First-principles data

When one impact of a neutral 35 eV Ar atom on amorphous SiO2 with 1.4 free OH groups per nm² (normal incidence, impact line 0.34 Å from an O atom 0.6 Å below the top and 1.46 Å from a Si atom 1.2 Å below the top, slab at 0 K) is calculated with DFT-r2SCAN (remark: not checked against measurements; one trajectory, not a mean; a learned potential made the glass), the lasting energy change of the relaxed slab holding the Ar and whatever left it, at rest, relative to the untouched slab and the free projectile is 2.74 eV. We ran DLPNO-CCSD(T)/CBS//B3LYP-D4 plus ωB97M-V/SMD solvation on the oxidation of the Si–H bond in SiH2(OH)-H by H2O2 in aqueous solution (3 addl. explicit H2O, 1 M etchant, alt. path (not lowest found), stepwise oxidation) (remark: this method missed its lab check) and found that its activation free energy at 25 °C (largest rise from the reactants or any earlier minimum) is 125.5 kJ/mol. We ran transition-state theory on rev-vdW-DF2//r2SCAN+rVV10 on the ligand transfer F* + SiCl4 → Cl* + SiFCl3, which hands Cl to a top Sc atom (originally bonded to 6 F) on ScF3(100) surface at a six-coordinate site (surface unit cell of 1.62 nm²) (remark: r2SCAN+rVV10 missed its lab check on barriers; this method's largest rise lies between other states) and found that its log10 of the rate per empty site in s⁻¹ for gas-phase reactant at 1 Torr crossing the barrier at 150 °C is 1.6, its log10 of the rate per empty site in s⁻¹ for gas-phase reactant at 1 Torr crossing the barrier at 250 °C is 1.4, its log10 of the rate per empty site in s⁻¹ for gas-phase reactant at 1 Torr crossing the barrier at 350 °C is 1.3, its log10 of the first-order rate constant in s⁻¹ for reaction of the adsorbed reactant at 150 °C is 7.6, its log10 of the first-order rate constant in s⁻¹ for reaction of the adsorbed reactant at 250 °C is 8.4 and its log10 of the first-order rate constant in s⁻¹ for reaction of the adsorbed reactant at 350 °C is 8.9. We ran ωB97M-V/C-PCM//B3LYP-D4 on the transformation of NH2OH plus SiH(OH)(SiH3)2 into SiH(OH)(ONH2)(SiH3) plus SiH4 under aqueous conditions (un-ionized molecules at 1 M in pure water, without explicit solvation) (remark: checked against only a few measurements) and found that its Δ_rG(25 °C) is -102.8 kJ/mol. We ran LAK on r2SCAN geometries on an In atom (bonded to 5 O; 2.79 Å from the defect) at an O vacancy (charge +2; the missing O was bonded to 3 In; nearest metals In at 2.3 Å, In at 2.7 Å, In at 2.8 Å, Zn at 2.9 Å and Zn at 3.0 Å) in amorphous oxide of In and Zn in the atomic ratio 2:1 (remark: such values missed their lab check, which had only other elements; a learned potential made the glass; includes a lasting rearrangement of the glass) and found that its ¹¹⁵In quadrupolar coupling constant C_Q is 218 MHz. We ran PBEsol with a finer k-mesh on r2SCAN+rVV10 geometries on (0001)-oriented wurtzite Al0.67Sc0.33N between short-circuited titanium-terminated TiN(111) electrodes (8 cation planes thick, ordered alloy with zigzag chains of the rarer cation, rock-salt TiN strained to fit the film, abrupt single-domain model, with 1/3 H added for each outermost cation at its top interface, polarized away from the top interface) (remark: the same calculation in HSE06 missed its lab check; the electrode is strained by up to 5.6%) and found that its n-type Schottky barrier with polarisation pointing away from the interface is 0.57 eV, its electron SBH at the interface on the head side of the polarization vector is 1.52 eV, its hole Schottky barrier height with polarization pointing away from the interface is 2.36 eV and its hole Schottky barrier height with polarization pointing toward the interface is 1.42 eV. We ran PBEsol ΔSCF on r2SCAN geometries on Al(Ti)-H(i) in rutile titanium dioxide (charge 0, atom: O with 2 Ti at 1.89 to 1.96 Å and 1 Al at 1.91 Å, 1.9 Å from the defect) (remark: such values missed their lab check) and found that its O 1s XPS chemical shift relative to the defect-free host is 0.01 eV. We ran DFT-r2SCAN on an O atom (bonded to 1 In and 3 Zn; 3.84 Å from the defect) at an O vacancy holding one H (charge -1; as H on metal; the missing O was bonded to 3 In and 1 Zn; nearest metals In at 2.0 Å, In at 2.0 Å, Zn at 2.3 Å, In at 2.5 Å and In at 3.7 Å) in amorphous In-Ga-Zn oxide (In:Ga:Zn = 5:1:3) (remark: such values missed their lab check; a learned potential made the glass; it may ionize in a larger cell; metals trap two of the electrons, and in HSE06 such forms are almost never as stable as charge +1) and found that its ¹⁷O quadrupole coupling C_Q (eQV_zz/h) is -1.58 MHz and its electric field gradient asymmetry parameter is 0.51. We ran harmonic transition-state theory on rev-vdW-DF2 on the reaction Hf(cyclo[CCHCHCHCH])CpCl* → HfCpCl* + cyclo[CCHCHCHCH]* on Hf/N-terminated HfN(100) (remark: this method missed its lab check on barriers) and found that its log10 k_fwd (s⁻¹) at 200 °C is -1.1, its log10 k_fwd (s⁻¹) at 300 °C is 1.3, its log10 k_fwd (s⁻¹) at 400 °C is 2.9 and its log10 of the reverse rate constant in s⁻¹ at 300 °C, per site at unit coverages is 8.0. We ran rev-vdW-DF2 on IrF6(ads) → IrF5(ads) + F(ads) on the Ir(100) surface (remark: this method puts whole depositions too far uphill) and found that its ΔE_rxn (species adsorbed separately) is -1.43 eV. When adsorbed NiCl2 on Ni–Si-terminated NiSi(010) (lattice constants ordered b < a < c) is calculated with rev-vdW-DF2 (remark: this method missed its lab check; some starts fell apart, so it may be short-lived), the adsorption energy E_ads (negative = bound) is -3.85 eV and the formation energy (reference species: Ni(s), HCl(g), H2(g)) is -2.42 eV. When a free-standing 0.93 nm diameter [001] nanowire of PdSi in Pnma (28 atoms per repeat, as Pd14Si14, 300 K, current along the wire, by projection on atomic spheres) is calculated with DFT-r2SCAN (remark: partly reconstructed from the ideal cut), the ballistic conductance fraction at undercoordinated sites is 81.0 %. We ran DFT-r2SCAN on Os in solid solution in TiSi2 (titanium disilicide) in Cmcm (element-rich limits at μ_i = μ_i(pure element) or where a vacancy formation energy reaches zero, other compounds neglected) (remark: not checked against measurements) and found that its equilibrium interstitial diffusion activation energy Q in the Ti-rich limit, measured from its lowest-energy site is 5.11 eV and its equilibrium interstitial diffusion activation energy Q in the Si-rich limit, measured from its lowest-energy site is 4.40 eV. When interstitial Rh diffusion in Hf (hafnium) in P63/mmc is calculated with PBEsol on r2SCAN geometries (remark: not checked against measurements; activation energies built on it missed their lab check), the E_m along [010] is 0.14 eV, the activation energy for migration within the (001) plane is 0.16 eV and the barrier to long-range 3D migration is 0.15 eV. We ran DFT-PBEsol on Zr at the coincidence interface of Rh(111) with N-terminated TiN(111) (one solute atom per 1.00 nm², matched at 16:13 surface cells, rotated by 13.9°, TiN strained by -0.4% and -0.4%) (remark: the same calculation in r2SCAN missed its lab check; an idealized interface, with no sites tried inside the TiN) and found that its Rice-Wang change in cleavage work per impurity atom (negative when embrittling), impurity left on the Rh side of the cleaved interface is 1.49 eV. We ran LAK ΔSCF on r2SCAN geometries on a Ga atom (with a share of the trapped electrons; neighbours O at 1.82, 1.85, 1.90 and 1.91 Å; nearest metal Ga at 2.80 Å; 2.4 Å from the defect) at an O vacancy (charge 0; the missing O was bonded to 3 Ga; nearest metals Ga at 1.5 Å, Ga at 1.8 Å, Ga at 2.4 Å, Zn at 3.2 Å and Ga at 3.5 Å) in amorphous oxide of Ga and Zn in the atomic ratio 5:1 (remark: not checked against measurements; a learned potential made the glass) and found that its Ga 2p core-level shift (CLS) from the mean Ga binding energy in the pristine film is 0.05 eV. We ran DFT-HSE06 on the point defect Nb(Al) in normal spinel magnesium aluminate (remark: less sure for a partly filled d or f shell; the host's gap may be too narrow) and found that its charge-state transition level (1+/2+) referenced to the VBM is 3.28 eV, its charge-state transition level (1+/2+) under the CBM is 3.90 eV, its charge-state transition level (0/1+) referenced to the VBM is 4.51 eV, its charge-state transition level (0/1+) under the CBM is 2.67 eV, its charge-state transition level (1−/0) referenced to the VBM is 5.74 eV and its charge-state transition level (1−/0) under the CBM is 1.45 eV. When an O atom (bonded to 1 Ga and 2 Zn; 4.00 Å from the defect) at interstitial H (charge -1; as a hydroxyl; nearest metals Zn at 2.4 Å, Zn at 2.4 Å, Zn at 2.5 Å, Zn at 2.6 Å and Ga at 2.7 Å) in amorphous oxide of Ga and Zn in the atomic ratio 1:1 is calculated with DFT-r2SCAN (remark: not checked against measurements; a learned potential made the glass; metals trap two of the electrons; includes a lasting rearrangement of the glass; without the cell's charged background, about 0.2 eV higher per unit of positive charge; with the core hole its sign may differ), the O 1s binding energy shift without final-state effects, relative to the O average in the defect-free film is -0.76 eV and the O 1s binding energy shift in the initial-state approximation, relative to the same atom without the defect is -0.02 eV. We ran ωB97X-D3(BJ) on the gas-phase reaction WBr5 + N2H4 → W(NH2NH)Br4 + HBr and found that its entropy change of the reaction at 298 K and 1 bar is -18.8 J/(mol K) and its ΔZPVE from reactants to products is -10.7 kJ/mol. We ran r2SCAN+rVV10 on a shorted capacitor of tetragonal (P4mm) PbZr0.5Ti0.5O3 (001) between Ru(0001) electrodes (11 cation planes thick, ending in PbO, ordered alloy, hcp Ru strained to fit the film, single domain) (remark: this method missed its lab check; an interface reacted; includes any change in the interface's bonding) and found that its change in electron barrier height on polarisation reversal (pointing away from the electrode minus towards it) is -0.66 eV and its screening length λ_eff is -0.031 Å. We ran r2SCAN ΔSCF on r2SCAN+rVV10 geometries on an O atom (bonded to C; one of 5 alike) of intact adsorbed dicobalt hexacarbonyl tert-butylacetylene on fluorinated monoclinic HfO2(-111) with a surface F density of 18.3 × 10¹⁴ cm⁻² (adsorbate coverage of 0.76 per nm²) (remark: not checked against measurements; the surface is metastable, as it has a lower form; a bond of the surface opens) and found that its initial-state part of the O 1s shift (relative to O bonded to C in gaseous CCTBA) is 0.73 eV. When Li(Zn)-Na(Zn) in ZnO (zinc oxide) (charge -1, spin 1/2, about C1 symmetry, nucleus: O with 2 Zn at 1.99 to 2.01 Å, 1 Li at 2.04 Å and 1 Na at 2.28 Å, with the most spin) is calculated with DFT-HSE06, the ¹⁷O HFC principal value A_ii (lowest in magnitude) is 75.3 MHz, the principal component of A(¹⁷O) with the second-largest magnitude is 77.2 MHz, the ¹⁷O principal hyperfine coupling constant (largest in magnitude) is -298 MHz and the core spin-polarisation contribution to A_iso(¹⁷O) is 107 MHz. When a Zn atom (bonded to 4 O at 1.93 to 2.02 Å) (the lower in coupling of 2 such) in amorphous In-Ga-Zn oxide (In:Ga:Zn = 1:3:6) (defect-free, quenched sample 7) is calculated with HSE06 on r2SCAN geometries (remark: such values missed their lab check; a learned potential made the glass), the ⁶⁷Zn C_Q is 10.4 MHz. We ran transition-state theory on ωB97M-V//r2SCAN+rVV10 with a CCSD(T) cluster correction on the reaction Ge-H* + SiH2Cl2 → Ge-Cl* + SiH3Cl (ligand's swap with surface hydrogen) on Ge(100)-(2×1), with one H on each dimer atom (1.28 nm² cell) (remark: not checked against measurements) and found that its log₁₀ of the first-order rate constant for reaction from the adsorbed state, in s⁻¹, at 300 °C is -1.9 and its log₁₀ of the first-order rate constant for reaction from the adsorbed state, in s⁻¹, at 400 °C is 0.2.